Computed values

PBEsol predicts that Si: the Si(001) surface with 1 Cl, 1 Ge and 3 Si added, structure 9f9862 has an energy relative to the starting structure of -2.02 eV.